Simulation summary

## Nb1 W3 (space group #225), temperature: 1600
PET-MAD results
linear thermal expansivity α averaged over 300–1600 K in MD with a foundation potential: 5.6 10⁻⁶/K
α$_{max}$ − α$_{min}$ among the a, b and c axes (300 K to 1600 K, uMLIP-MD): 0.0 10⁻⁶/K